Calculated properties

[r2SCAN+rVV10 on rev-vdW-DF2 geometries] clean rutile SnO₂ (110) surface, ordered monolayer of the carboxylic acid C8H8O2 (R-COOH → RCOO* + H*, R = benzyl, H* on a surface anion), grafting density 4.66 molecules/nm², 2 per simulation cell (remark: not checked against measurements; sensitive to the slab's thickness; not every molecule is bonded to the surface; protons moved, so the layer isn't quite the equation's product): reaction energy per molecule (from the uncoated surface and the gas, negative if favourable) = -2.41 eV
[r²SCAN] boron arsenide (BAs) (No. 216), uniaxial strain ⊥ (111), zero transverse strain: volume change (at 16.5% tensile strain) = 16.5 %, volume change (at 18% tensile strain) = 18.0 %
[rev-vdW-DF2] isolated In adatom on clean Ta-terminated θ-TaN(0001): distance to the nearest Ta atom (at the easiest hop's saddle) = 2.97 Å, height above the clean surface's outermost atom (at the easiest hop's saddle) = 2.55 Å, Bader charge (at the easiest hop's saddle) = 0.12 e, magnitude of its Hirshfeld spin moment (at the easiest hop's saddle) = 0.00 μB
[rev-vdW-DF2//r2SCAN+rVV10] a-Si₃N₄ with F and NH (rearranged) in which 1.7 N per nm² have each become 3 F, reaction N(surface) + 3 HF(g) → 3 F(surface) + NH3(g), 1.16 nm² slab cell (remark: not checked against measurements; a rebuilt layer, which a real surface needn't reach; its edge-sharing tetrahedra may be unusually reactive; one patch of a glass that a learned potential made): mean reaction energy (from zero up to this coverage) = -4.40 eV, mean reaction energy (from 0.9 per nm² up to this coverage) = -4.50 eV
[r2SCAN ΔSCF on r2SCAN+rVV10 geometries] (-111)-oriented monoclinic HfO₂ after surface hydroxylation (2.3 × 10¹⁴ terminal and 2.3 × 10¹⁴ bridging OH groups/cm²), surface O atom (bonded to 2 Hf, and to Ta of the adsorbate; 0.6 Å below the adsorbate-free surface's top heavy atom) beside the adsorbed product of the step O-H* + Ta(NMe2)5 → O-Ta(NMe2)4* + HNMe2, at a coverage of 0.76/nm² (remark: its lab check passed, but had no case like this; the product may have lower forms): core-level O 1s binding energy (from the vacuum level of the adsorbate-free surface, calibrated to one measured line) = 535.09 eV, core-level O 1s binding-energy shift (relative to the substrate's own line) = -0.12 eV, initial-state part of the O 1s shift (relative to the substrate's own line) = -0.05 eV, final-state (screening) part of the O 1s shift (relative to the substrate's own line) = -0.07 eV
[rev-vdW-DF2 on r2SCAN+rVV10 geometries] non-crystalline TiO₂, reaction Ti-O + CH3OH → Ti-OCH3 + H-O of one molecule with one Ti-O bond, scissile bond of 1.93 Å chosen to give a low-energy product, attacked Ti center 5-fold coordinated by O, departing O 2-fold by Ti with a bond angle of 155° (remark: barely checked against measurements; a learned potential made the glass; other bonds change too; probably about 0.2 eV too low, to judge by coupled cluster on molecules; the search is unsure in glasses with a metal; the attacked bond doesn't fully break): activation barrier (from the molecule's lowest state beside the bond) = 1.29 eV
[DD-r2SCAN] rock-salt magnesium oxide, C-for-O substitution, net spin moment: 2 μB for charge +2, 3 μB for charge +1 (remark: one charge is never the lowest (negative U)): mass-weighted displacement ΔQ between the charge states (+2/+1) = 5.46 amu^½ Å, largest displacement of an atom between the charge states (+2/+1) = 0.98 Å
[PBEsol on HSE06 geometries] BN (F-43m), B on N's site, charge +3, spin 1/2, about C1 symmetry, nucleus: B with 3 N at 1.52 to 1.57 Å and 1 B at 1.74 Å, 1.74 Å from the atom with the most spin (remark: this charge is never the stable one): isotropic ¹¹B hyperfine coupling a = 36.3 MHz, axial ¹¹B hyperfine coupling b (A∥ = a + 2b) = 16.0 MHz, quadrupole coupling eQVzz/h of ¹¹B = 0.80 MHz, net spin on the atom (in its Voronoi cell) = 0.167 electrons
[RPBE//r2SCAN+rVV10] non-crystalline ZrF₄, reaction Zr* + 4 F* + 2 NH3(g) → Zr vacancy + ZrF4(NH3)2(g) at a top Zr atom (originally bonded to 6 F), 1.39 nm² slab cell (remark: not checked against measurements; one site of one small amorphous model): overall reaction energy per atom removed = 0.19 eV
[r²SCAN] In-Zn-O in the amorphous phase (In:Zn at. ratio 1:1), Zn atom (bonded to 4 O; 3.52 Å from the defect) at an O vacancy with one H 4.6 Å away (charge -1; as H on metal; the missing O was bonded to 3 In and 1 Zn; the metals nearest to the vacant site are In at 1.7 Å, In at 2.3 Å, In at 2.5 Å, In at 2.5 Å and Zn at 3.5 Å) (remark: such values missed their lab check; a learned potential made the glass; it may ionize in a larger cell; metals trap two of the electrons, and in HSE06 such forms are almost never as stable as charge +1): quadrupole coupling C_Q of ⁶⁷Zn = 24.5 MHz, field-gradient asymmetry η = 0.71
[rev-vdW-DF2] atomic H adsorbed on Ni-terminated δ-Ni2Si(100) (axes b < a < c) precovered with 7.6 CH3 per nm², 1.05 nm² cell (remark: the search may have missed a lower arrangement of the layer): shortest bond from adsorbate H to surface Ni = 1.63 Å
[RPBE] Sc diffusion along the (10-11)[1-210] symmetric tilt grain boundary in hcp Ru (remark: the same calculation in r2SCAN missed its lab check): migration barrier of the pair of substitutional Sc and a vacancy on Ru sites (along [1-210]) = 1.92 eV, migration barrier of the pair of substitutional Sc and a vacancy on Ru sites (along [10-1-2]) = 2.71 eV